Computed values

Within rev-vdW-DF2, the dissociation of CH3CH2CH2C* into CH3CH2CHC* and H* on Si-terminated hexagonal MoSi2(10-11) (remark: this method missed its lab check) is found to have a reaction barrier measured from the adsorbed reactant of 0.36 eV. Within HISS, boron at an interstitial site in Si-I (spin state with total moment 0 μB for defect charge +1 and 1 μB for defect charge 0) (remark: one charge is never the lowest (negative U); from an extrapolated curve; such values missed their lab check) is found to have a Franck–Condon relaxation energy in charge state 0 after a vertical transition from charge state +1 of 0.84 eV and a HR factor, q = 0, starting at the q = +1 geometry of 36. Mo((CH3)3CN)2(N(CH3)2)2 adsorbed on Mo(110) precovered with 9.1 NH per nm² (surface cell area 1.75 nm²) was studied in r2SCAN+rVV10//rev-vdW-DF2 (remark: the same calculation in rev-vdW-DF2 missed its lab check on clean surfaces; it may split as it lands), where its adsorption energy E_ads (negative = bound) equals -1.28 eV. Within r2SCAN-D4//ωB97X-D3(BJ), dissociative electron capture by gaseous RuOBr to give RuBr + O⁻ (remark: not checked against measurements; a ground state's spin is unsure) is found to have a thermochemical reaction threshold ΔE(0 K) of 3.66 eV.